compound & symmetry & case & theory & remark & result \\
\hline
a-Al$_{2}$O$_{3}$ (7.2 OH/nm²) & - & MoCl5 adsorbed on a full inhibitor layer of acetic acid (bound by AcOH + OH* → C2H3O2* + H2O; 5.4 per nm²), less one molecule per cell,, slab cell with a surface area of 1.11 nm² & transition-state theory on HSE06-D3(BJ)//r²SCAN+rVV10 & not checked against measurements; one patch of a glass that a learned potential made; the reference layer relaxed to a lower form; the slab has a lower form; with estimated vibrations & Arrhenius activation energy of molecular desorption at 400 °C 1.23 eV; log10 of the rate coefficient for molecular desorption in s⁻¹ at 250 °C 7.6; log10 of the rate coefficient for molecular desorption in s⁻¹ at 400 °C 10.2; log10 of the rate coefficient for molecular desorption in s⁻¹ at 550 °C 11.9 \\
Al at the Ru(0001)/TiN(111) coincidence interface with N-terminated TiN & - & 1.01 nm² of interface per solute atom, surface cell ratio 16:13, relative rotation 13.9°, residual TiN strain 0.3% / 0.3% & r2SCAN & not checked against measurements; an idealized interface, with no sites tried inside the TiN & free-surface segregation energy of a substitutional solute in bulk ruthenium, segregated to the TiN fracture surface (negative if bound) -1.28 eV \\
pristine TiN(100) & - & reaction C2H3O2* → CH3* + CO2 at a full inhibitor layer of acetic acid (bound by AcOH → C2H3O2* + ½ H2; 5.6 per nm²), slab cell with a surface area of 1.78 nm² & RPBE//r²SCAN+rVV10 & r2SCAN+rVV10 missed its lab check on layers' densities and losses; a higher saddle may lie on the way & barrier height 2.62 eV \\
w-GaN:Sc with Sc at 4.17% of cation sites & - & fully relaxed, single Ga$_{46}$Sc$_{2}$N$_{48}$ SQS & LDA & the same calculation in HSE06 missed its lab check & computed band gap E$_{g}$ (counting any defect levels) 2.24 eV \\
hydrogen-covered 4H-SiC(0001) & - & reaction SiH2Cl2(g) + H* → SiH2Cl* + HCl(g) (exchange with a surface group; the two bonds swap partners) at a surface Si atom, lateral cell area of 0.98 nm² & r²SCAN+rVV10 & not checked against measurements & precursor-state adsorption energy before reaction (negative = bound) -0.20 eV; reaction energy from separated reactants to separated products 1.15 eV; pre-desorption reaction energy, from separated reactants to adsorbed products 0.93 eV; E$_{des}$ of the gaseous product 0.21 eV \\
gaseous SiMe2(NCO)⁻ & - & singlet, anion of: (isocyanato)dimethylsilicon & ωB97X-D3(BJ) & - & center-to-ligand Si-C separation 1.938 Å; d(Si–N) 1.854 Å; carbon–silicon–carbon angle 97 °; C-Si-N bond angle 96 ° \\
bare Ru(0001) as against amorphous HfO$_{2}$ with 6.7 × 10¹⁴ OH/cm² & - & initial uptake of tetrakis(dimethylamido)hafnium after the inhibitor butanal (100 Pa; a layer with a one-molecule gap in each cell wherever it stays), partial pressure of the precursor: 10 Pa & transition-state theory on rev-vdW-DF2//r²SCAN+rVV10 (no better than guessing on published processes) & this method missed its lab check on sticking probabilities; first steps on ideal surfaces, not a film's selectivity; one patch of a glass that a learned potential made; the limits are for a further step that takes 1 s or no time; this approach missed its lab check on selectivity; uptake on HfO2 is rough; uptake on Ru(0001) may be too high & lower limit of log10 of the uptake-rate ratio Ru(0001)/HfO$_{2}$ at 150 °C -7.6; lower limit of log10 of the uptake-rate ratio Ru(0001)/HfO$_{2}$ at 250 °C -8.2; lower limit of log10 of the uptake-rate ratio Ru(0001)/HfO$_{2}$ at 350 °C -8.4; maximum log10 ratio of uptake rates, Ru(0001) over HfO$_{2}$, at 150 °C (upper bound) -3.6; maximum log10 ratio of uptake rates, Ru(0001) over HfO$_{2}$, at 250 °C (upper bound) -4.9; maximum log10 ratio of uptake rates, Ru(0001) over HfO$_{2}$, at 350 °C (upper bound) -5.6 \\
(101) surface of α-cristobalite SiO$_{2}$ with 4.9 Q³ silanols/nm² & - & band of the O-H stretch of weakly hydrogen-bonded OH bonded to Si (the higher in wavenumber of 2 such; 2 modes per cell) at the reacting site before the step O-HfCl3* + N2H4 → O-HfCl2(NHNH2)* + HCl (earlier: HfCl4 binds at O-H and loses Cl as HCl), A$_{cell}$ = 1.6 nm² & PBEsol & not checked against measurements & absolute IR intensity A per cell (E-field perpendicular to the surface) 140 km/mol \\
gas-phase reaction IrCp(C2Me2)(CO) → IrCp(CO) + butyne & - & C2Me2: 2-butyne, butyne: 2-butyne & PBE0-D3(BJ) & not checked against measurements; a ground state's spin is unsure & BDE_298 244.3 kJ mol⁻¹; entropy of reaction, ΔS$_{rxn}$ (T = 298 K, P = 1 bar) 191 J/(mol K) \\
diamond cubic Si & Fd-3m & Au on Si's site, net spin 2 μB at charge +1 and 1 μB at charge 0 & r2SCAN & the spin is unsure; a lower electronic state was found; such barriers missed their lab check, and real ones can be far lower & Marcus hole-capture barrier, q = 0 0.01 eV \\
adsorbed SiHBr$_{2}$ on Si–Ti-terminated C54-TiSi$_{2}$(131) (lattice constants ordered a < b < c) & - & - & rev-vdW-DF2 & some starts fell apart, so it may be short-lived & closest Br(ads)–Ti(surf) contact 2.51 Å; closest Si(ads)–Ti(surf) contact 2.53 Å; d$_{min}$(Si_ads-Si_surf) 2.84 Å; longest Br-Si bond length in the adsorbate 2.62 Å; intra-adsorbate Si–H bond length 1.50 Å \\
an isolated pair of neutral K and Ba atoms & - & lowest electronic state found, relative to the separate atoms & scalar-relativistic ωB97M-V & not checked against measurements & E$_{int}$ at R = 0.25 Å 10779.6 eV; E$_{int}$ at R = 0.3 Å 6981.4 eV; E$_{int}$ at R = 0.35 Å 4713.6 eV; E$_{int}$ at R = 0.4 Å 3320.6 eV; E$_{int}$ at R = 0.45 Å 2424.5 eV; E$_{int}$ at R = 0.5 Å 1810.5 eV \\
amorphous In-Zn-O with In:Zn = 1:3 & - & O atom (bonded to 1 In and 3 Zn; 3.95 Å from the defect) at interstitial H (charge +1; as a hydroxyl; nearest metals Zn at 2.4 Å, Zn at 2.5 Å, Zn at 2.5 Å, Zn at 2.5 Å and In at 2.6 Å) & r2SCAN & such values missed their lab check; a learned potential made the glass & ¹⁷O NMR quadrupolar coupling parameter C_Q 1.74 MHz; η$_{Q}$ 0.70 \\
Ti(NMe2)4 adsorbed on bare amorphous InGaZnO4 & - & molecularly adsorbed at 0.86 per nm² & r²SCAN+rVV10 & not checked against measurements; one small patch, and a learned potential made the glass; at best metastable, as a reacted form is lower in r2SCAN+rVV10 & adsorption energy (negative if bound) -3.50 eV \\
phosphosilicate glass (P/Si molar ratio 0.125, simulated as Si$_{32}$P$_{4}$O$_{74}$) & - & one Ne atom, diffusion bottleneck of a single cell, in an Si9P1O10 ring, centered 2.15 Å from the closest atom of the guest-free glass, closest contact d(Ne–O) = 2.46 Å & rev-vdW-DF2 on r²SCAN+rVV10 geometries & not checked against measurements; the glass is a bond-switching model & permeation barrier (highest point on the lowest-barrier path through the glass, relative to the free gas) 0.45 eV; E$_{TS}$ − E$_{min}$ for diffusion (TS: highest point of the easiest path through the glass, min: lowest-energy site) 0.53 eV \\
reaction Ta((CH3)3CN)(N(CH3)2)* → Ta((CH3)3CN)* + N(CH3)2* on Al-terminated Al3Ta(110) & - & - & rev-vdW-DF2 & an earlier saddle may be higher & r(Ta···C) of the scissile bond in the transition structure 3.24 Å; TS imaginary mode frequency with a frozen slab (absolute value) 139 cm-1; q$_{ads}$(TS), net Bader charge -1.53 e; ZPE correction to E$_{a}$,fwd -0.07 eV \\